With HSE06, we obtain for diffusion of zinc-site aluminum via zinc vacancies in cubic ZnS (path: the lowest for long-range travel, charge -1) (remark: not checked against measurements) a lowest eigenvalue of the saddle-point elastic dipole tensor relative to the orientation-averaged ground state (positive for lattice expansion) of -5.5 eV, a middle eigenvalue of ΔP = P_saddle − ⟨P_ground state⟩, with ⟨ ⟩ the average over orientations (positive for lattice expansion) of -3.9 eV and a ΔP_max, largest principal elastic dipole of the transition state after subtracting the orientation-averaged ground-state dipole (positive for dilatation of the crystal) of 1.5 eV.
Calculations on Pt migration by the interstitial mechanism in alpha-Al2O3 (space group R-3c) (path: the lowest for long-range travel, charge +2) with PBEsol (remark: a change of spin could lower the barrier; a rival form or path lies close; the supercell may bias an open shell's anisotropy; not checked against measurements) yield a lowest eigenvalue of the saddle-point elastic dipole tensor relative to the orientation-averaged ground state (positive for lattice expansion) of -2.4 eV, a middle eigenvalue of ΔP = P_saddle − ⟨P_ground state⟩, with ⟨ ⟩ the average over orientations (positive for lattice expansion) of 8.3 eV and a ΔP_max, largest principal elastic dipole of the transition state after subtracting the orientation-averaged ground-state dipole (positive for dilatation of the crystal) of 22.2 eV.